DFT results

formula; space group; system; functional; remark; result
the gas-phase dissociative ionization e⁻ + La(NH2)(NMe2)2 → La(NH2)(NMe2) + NMe2⁺ (rearranged) + 2 e⁻; -; -; r2SCAN-D4//ωB97X-D3(BJ); not checked against measurements; thermochemical threshold energy at 0 K 9.23 eV
CuAu-I ordered InGaAs2; P-4m2; Ca migration by the interstitial mechanism, an ordered alloy, path: the lowest for long-range travel within one plane, charge +2; r²SCAN; "a rival form or path lies close; not checked against measurements"; "migration volume (positive if pressure raises the barrier) 6.8 Å³; slope of the migration barrier with tensile biaxial strain in the (001) plane -34 meV/%; slope of the migration barrier with tensile strain under uniaxial stress along [100] of the tetragonal cell (minimum over orientations) -61 meV/%; slope of the migration barrier with tensile strain under uniaxial stress along [100] of the tetragonal cell (maximum over orientations) 28 meV/%"
uncoated RuO2(110) substrate; -; ordered monolayer of the thiol C18H38S (R-SH → RS* + H*, R = octadecyl, H* on a surface anion), packing density 3.4 molecules/nm², 2 per supercell; rev-vdW-DF2; "not checked against measurements; r2SCAN+rVV10's magnetism here may be an artefact; without spin, though the layer may be magnetic"; "reaction energy per molecule (from the uncoated surface and the gas, negative if favourable) -3.48 eV; reaction energy per area (from the uncoated surface and the gas, negative if favourable) -11.8 eV/nm²"
hydroxylated α-Al2O3(0001), with 15.3 bridging OH per nm²; -; "band of the O-H stretch of hydrogen-bonded OH bonded to two Al (mixed with the O-H stretch of weakly hydrogen-bonded OH bonded to two Al; one mode per cell) at the reacting site after the step O-H* + SiH2Cl2 → O-SiH2Cl* + HCl, 1.4 nm² cell"; PBEsol; "not checked against measurements; the product may have lower forms; rough, from few k-points"; infrared intensity (per cell, summed over both in-plane directions) 160 km/mol
Ga1 In1 O4 Zn1; R3m; Mn_{In}, ordered cell, q = +1, 3 unpaired spins, no phonon-electron scattering, n_def = 1e20 cm⁻³, isotropic average; PBEsol (partly with r2SCAN force constants) + T-matrix and Boltzmann transport; "the same calculation in r2SCAN missed its lab check on dopants that give free carriers; the defect's scattering is probably a little low; leaves out scattering by the defect's spin or reorientation; the change in the bonds probably reaches beyond the atoms calculated; the real, disordered material conducts heat much less well"; lattice thermal conductivity at 300 K (with only the defect's force-constant change) 21.0 W/(m K)
beta-SiC; -; Zn_{Si}, 3C polytype, charge -1, spin 1/2, about C3v symmetry, nucleus: C with 4 Si at 1.88 to 1.90 Å, 2.93 Å from the atom with the most spin, mean of 3 alike; HSE06; -; "principal ¹³C hyperfine value (smallest in size) 8.37 MHz; principal ¹³C hyperfine value (middle in size) 8.57 MHz; principal ¹³C hyperfine value (largest in size) 23.5 MHz; core-polarization part of the isotropic ¹³C hyperfine coupling -5.30 MHz"
reaction Ru(PhEt)(chd)* → Ru(PhEt)* + chd* on Ru(10-15) precovered with 11.8 H per nm²; -; 1.69 nm² cell, PhEt: ethylbenzene, chd: 1,3-cyclohexadiene; harmonic transition-state theory on RPBE//rev-vdW-DF2; "an adsorbate's ring lies on the surface, and has nearly left its metal; the barrier may be far too high, as the top wasn't joined to the reactant; no saddle, as the path falls straight to the products; may be too fast, as any rise to the separated fragments isn't counted"; "log10 of the forward rate constant in s⁻¹ (200 °C) 6.4; log10 of the forward rate constant in s⁻¹ (300 °C) 7.6; log10 of the forward rate constant in s⁻¹ (400 °C) 8.5"
surface-hydroxylated m-HfO2(-111) (2.3 OH_t and 2.3 OH_br per nm²); -; "C atom (bonded to 3 H and C; one of 2 alike) of intact adsorbed HNEt2, adsorbed at an areal density of 0.76/nm²"; HSE06 ΔSCF on r2SCAN+rVV10 geometries; its lab check passed, but had no case like this; core-level C 1s binding energy (from the vacuum level of the adsorbate-free surface, calibrated to one measured line) 289.70 eV
Zr; P6_3/mmc; (10-10) cleavage, cleaved between atomic layers spaced 1.87 Å apart; r²SCAN; r2SCAN probably overstates the clean faces' magnetism; "traction (at a rigid opening of 1.4 Å) 14.3 GPa; traction (at a rigid opening of 1.9 Å) 10.2 GPa; traction (at a rigid opening of 2.6 Å) 5.66 GPa; traction (at a rigid opening of 3.6 Å) 1.66 GPa"
ZrC; Fm-3m; Co migration by the vacancy mechanism, on C's site, paired with a vacancy of C; RPBE on r2SCAN geometries; "not checked against measurements; activation energies built on it missed their lab check"; "migration barrier (in all three dimensions) 1.92 eV; top of the highest hop in which the guest moves (above the lowest guest-vacancy pair) 0.44 eV"
HO2⁻-induced Si–N scission in Si(CH3)(NH2)2-NHSiH3 (a cluster mimicking SiCN) in aqueous medium via a pathway that preserves the reagent's O–O bond; -; associative pathway, 3 additional explicit waters, etchant concentration 1 mol/L; ωB97M-V/SMD//B3LYP-D4; this method missed its lab check; electronic energy of the product complex relative to the separated reactants -86.2 kJ/mol
amorphous Ga-Zn oxide (Ga:Zn = 2:1); -; "Ga atom (bonded to 4 O; 3.06 Å from the defect) at interstitial H (charge -1; as a hydroxyl; nearest metals Zn at 2.3 Å, Ga at 2.4 Å, Zn at 2.9 Å, Ga at 2.9 Å and Ga at 3.1 Å)"; r²SCAN; "not checked against measurements; a learned potential made the glass; metals trap two of the electrons; includes a lasting rearrangement of the glass; without the cell's charged background, about 0.2 eV higher per unit of positive charge; with the core hole its sign may differ"; "initial-state Ga 1s binding-energy shift (relative to its element's mean in the defect-free film) 0.32 eV; initial-state Ga 1s binding-energy shift (relative to the same atom without the defect) -0.01 eV"
amorphous oxide with a metal composition of In:Ga:Zn = 4:2:3; -; "O atom (bonded to 3 Ga; to 3 Ga and 1 Zn without the defect; 3.80 Å from the defect) at interstitial H (charge -1; as a hydroxyl; nearest metals Zn at 2.4 Å, In at 2.7 Å, In at 2.8 Å, In at 2.8 Å and Ga at 3.4 Å)"; HSE06 on r2SCAN geometries; "such values missed their lab check; a learned potential made the glass; it may ionize in a larger cell; metals trap two of the electrons, and in HSE06 such forms are almost never as stable as charge +1; includes a lasting rearrangement of the glass"; quadrupole coupling C_Q of ¹⁷O 4.44 MHz
solution-phase reaction NH2OH + SiH4 → SiH3(ONH2) + H2 (solvent: water); -; 1 mol dm⁻³ in pure water, undissociated forms, no explicit solvent; LC-ωPBE-D3(BJ)/SMD//B3LYP-D4; checked against only a few measurements; Gibbs energy of reaction at 25 °C -39.9 kJ/mol
Co_i in amorphous Ta2O5; -; total cell charge 0, mean over cells of the lowest-energy site; r2SCAN+rVV10 on r2SCAN geometries; "not checked against measurements; a learned potential made the glass; charge or spin leaves the guest in some cells; an electronic state is unsure"; "solution energy (against bulk Co) 1.72 eV; solution energy (against a free Co atom) -3.18 eV"
gas-phase abstraction Sc(MeCp)3 + CH3 → Sc(cyclo[C(CH2)CHCHCHCH])(MeCp)2 + CH4; -; -; PBE0-D3(BJ)//ωB97X-D3(BJ); the same calculation in ωB97M-V missed its lab check on transition metals' reaction enthalpies; reaction enthalpy at 298 K -94.0 kJ/mol
gas-phase allyl–chloride exchange CpMo(CO)2(allyl) + TiCl4 → CpMo(CO)2Cl + Ti(CH2CHCH2)Cl3; -; -; ωB97M-V//ωB97X-D3(BJ); -; "Eckart tunneling factor at the highest transition state (100 °C) 1; Eckart tunneling factor at the highest transition state (200 °C) 1; Eckart tunneling factor at the highest transition state (300 °C) 1; Eckart tunneling factor at the highest transition state (400 °C) 1"
second transition state in the aqueous cleavage of the Si-C bond of SiF3-CH2Cl (a cluster model of a low-k film, as made or after a plasma) by water; -; "3 further explicit waters, in pure water, associative path; at this point: H transfer"; B3LYP-D4/C-PCM; -; "Si-C distance (bond to the leaving group) 1.891 Å; magnitude of the imaginary frequency 485 cm-1"
amorphous oxide with a metal composition of In:Ga:Zn = 3:2:1; -; "O atom (bonded to 2 In and 1 Ga; 3.35 Å from the defect) at an O vacancy (charge +2; the missing O was bonded to 2 In and 1 Ga; nearest metals Ga at 2.3 Å, In at 2.5 Å, In at 2.6 Å, Zn at 2.9 Å and In at 3.1 Å)"; HSE06 on r2SCAN geometries; "such values missed their lab check; a learned potential made the glass"; quadrupole coupling C_Q of ¹⁷O 5.98 MHz
surface reaction CH3CH2I_ads → CH3CHI_ads + H_ads on Mo(110) with 2.7 × 10¹⁴ cm⁻² of preadsorbed CH2CHCH2; -; A = 1.12 nm²; rev-vdW-DF2; "this method missed its lab check on clean surfaces' barriers; the barrier may be too high, as the path starts above the reactants' lowest state; any barrier to entering the layer is left out; a reactant or product has no intact minimum; further bonds break past the saddle"; energy of the transition state relative to the gas-phase reactant -0.24 eV
monoclinic ZrO2; -; Si_{Zr}-C_{O} complex, charge -2, at a 4-fold site of O, C1 symmetry, local vibrational mode: the highest of 2, shared by the defect's Si and C; r²SCAN; the structure may be metastable in r2SCAN; "share of the mode's kinetic energy (on the defect's C) 0.43; share of the mode's kinetic energy (on the defect's Si) 0.26; share of the mode's kinetic energy (on an O 1.66 Å from the defect's Si) 0.18; share of the mode's kinetic energy (on an O 1.68 Å from the defect's Si) 0.04"
Ba-doped antipolar orthorhombic Pbca Hf0.5Zr0.5O2 with 3.12% Ba on the cation sites and 1.56% charge-compensating O vacancies on the O sites; -; coherent with the (001) plane of the polar phase at -1% biaxial strain, in its own most stable orientation, one SQS supercell (Zr16Hf15BaO63); r2SCAN+rVV10; -; "mean Bader charge of Ba 1.53 e; mean Bader charge of Hf 2.72 e; mean Bader charge of Zr 2.68 e; mean Bader charge of O -1.35 e"
conversion of Mo((CH3)3CN)2(NH2)* to Mo((CH3)3CN)2* + NH2* on the Mo/N-terminated (001) facet of β-Mo2N; -; -; optB88-vdW//rev-vdW-DF2; "the same calculation in rev-vdW-DF2 missed its lab check; the program warned about an electronic state"; activation barrier from the adsorbed reactant 0.55 eV
amorphous oxide with a metal composition of In:Ga:Zn = 3:1:2; -; "O atom (bonded to 2 In and 2 Zn; 3.05 Å from the defect) at an O vacancy holding one H (charge +1; as H on metal; the missing O was bonded to 1 In and 2 Zn; nearest metals Zn at 1.9 Å, Zn at 2.0 Å, In at 2.1 Å, In at 3.3 Å and Ga at 3.4 Å)"; r²SCAN; "such values missed their lab check; a learned potential made the glass"; "quadrupole coupling C_Q of ¹⁷O 2.87 MHz; field-gradient asymmetry η 0.76"
amorphous oxide with a metal composition of In:Ga:Zn = 1:3:6; -; "Ga atom (bonded to 4 O; 2.39 Å from the defect) at an O vacancy holding two H (charge +2; as one H on metal and a hydroxyl; the missing O was bonded to 4 Zn; nearest metals Zn at 1.8 Å, Zn at 2.1 Å, Zn at 2.7 Å, Zn at 2.9 Å and Ga at 3.5 Å)"; r²SCAN; "such values missed their lab check; a learned potential made the glass"; "quadrupole coupling C_Q of ⁷¹Ga 25.0 MHz; field-gradient asymmetry η 0.56"
the aqueous cleavage of the Si-H bond of Si(SiH3)2F-H (a cluster model of silicon) by acid hydrolysis with H3O⁺; -; 3 further explicit waters, etchant at 1 mol/L, associative path; ωB97M-V/C-PCM//B3LYP-D4; "this method missed its lab check; probably too high, as the hydronium must stay beside the bond"; "Gibbs energy barrier at 25 °C (largest rise from the reactants or any minimum reached first) 117.4 kJ/mol; log10 of the Eyring rate per bond in s⁻¹ (25 °C, 1 mol/L of etchant) -7.8"
SiH4* dissociation into SiH3* and H* on Si-terminated NbSi2(10-12) with 16.9 preadsorbed Nb atoms per nm²; -; A = 1.53 nm²; rev-vdW-DF2; "this method missed its lab check on clean surfaces' barriers; the surface itself rearranges; the layer rearranges into a lower form than its reference; an adsorbed state may be short-lived; it may split as it lands; counts from the reactant's rearranged layer; the layer is metastable"; activation barrier from the adsorbed reactant 0.01 eV
PbF2(111) in the β phase; -; reaction Pb(HCOO)2* → Pb vacancy + Pb(HCOO)2(g) at a top Pb atom (originally bonded to 7 F), cell area 1.35 nm²; HSE06-D3(BJ)//r2SCAN+rVV10; "not checked against measurements; may include a rearrangement of the surface; the vacancy's form may be peculiar to r2SCAN+rVV10"; desorption energy of the etch product 2.53 eV
SnO2 in non-crystalline form; -; reaction Sn-O + H2O → Sn-OH + H-O of one molecule with one Sn-O bond, for one representative 2.05 Å Sn–O bond, attacked Sn coordinated by 6 O, leaving O by 3 Sn, at 102° and 130° to the breaking bond; r2SCAN+rVV10; "barely checked against measurements; a learned potential made the glass; other bonds change too; probably about 0.2 eV too low, to judge by coupled cluster on molecules; the search is unsure in glasses with a metal; includes the molecule's move from another atom, where it may react more easily; the attacked bond doesn't fully break"; activation barrier (from the molecule's lowest state beside the bond) 0.09 eV
In1 P1; -; In_{P}, charge 0, spin 1, about C3v symmetry, nucleus: In with 4 P at 2.54 to 2.56 Å, 6.56 Å from the atom with the most spin, mean of 3 alike; HSE06; -; "net spin on the atom (in its Voronoi cell) 0.007 electrons; net s spin on the atom (in its PAW sphere) 0.001 electrons; net p spin on the atom (in its PAW sphere) 0.006 electrons; net d spin on the atom (in its PAW sphere) 0.002 electrons"
amorphous oxide with a metal composition of In:Ga:Zn = 1:4:1; -; "Ga atom (bonded to 5 O; 2.63 Å from the defect) at an O vacancy (charge +2; the missing O was bonded to 2 Ga and 1 Zn; nearest metals Ga at 1.9 Å, Zn at 2.1 Å, Ga at 2.6 Å, Ga at 3.4 Å and Ga at 3.4 Å)"; r²SCAN; "not checked against measurements; a learned potential made the glass; includes a lasting rearrangement of the glass; without the cell's charged background, about 0.2 eV higher per unit of positive charge; with the core hole its sign may differ"; "initial-state Ga 1s binding-energy shift (relative to its element's mean in the defect-free film) 0.15 eV; initial-state Ga 1s binding-energy shift (relative to the same atom without the defect) 0.18 eV"
2H-MoS2; -; H_{i}-Ta_{Mo} complex, 2H polytype, at the measured lattice, charge 0, atom: S with 2 Mo at 2.42 Å and 1 Ta at 2.43 Å, 2.4 Å from the defect; HSE06 ΔSCF on r2SCAN geometries; such values missed their lab check, which had only other elements; core-level S 2p binding-energy shift (relative to the perfect crystal) -0.22 eV